Calculated properties

Cd2ZnSeTe2 (P3m1, No. 156)
functional: DFT-r2SCAN
cell volume per atom: 30.8 Å^3/atom